Calculated properties

Compound, Space group, Case, Theory, Remark, Surface energy [J/m²]
Y4CN, #74, "(110) surface, t_film = 7.5 Å", HSE, doubtful: it includes the strain energy of another functional's geometry, 0.94
Ti3Pt2PdZn2Al, #38, "(010) surface, t_film = 19.3 Å", r2SCAN+SOC, doubtful: it includes the strain energy of another functional's geometry, 2.27
TiCoGe, Pnma, "(100) surface, 12.3 Å film", r2SCAN+rVV10, -, 2.52
Al2PAs, #166, "(11-20) surface, t_film = 9.0 Å", GGA-PBEsol, -, 0.90